Calculated properties

compound  case  method  remark  magnetic moment within the fragment of 1 Al and 1 Cl's atomic spheres (at 65.42 fs) [μB]  magnetic moment within the fragment of 1 Al and 1 Cl's atomic spheres (at 80.42 fs) [μB]  magnetic moment within the fragment of 1 Al and 1 Cl's atomic spheres (at 93.92 fs) [μB]
rearranged form of amorphous Al2O3 with OH, then modified (added HCl: 0.9 per nm²)  recoil ejection of AlCl from the surface, kick along the outward normal to the group fragment of 1 Al and 1 Cl as a whole, which has 4 Al-O bonds to the surface and whose Al lies 2.50 Å below the highest atom, 1.11 nm² cell at 0 K, one trajectory after a recoil of 20.39 eV  r²SCAN molecular dynamics  a learned potential made the glass  0.36  0.35  0.35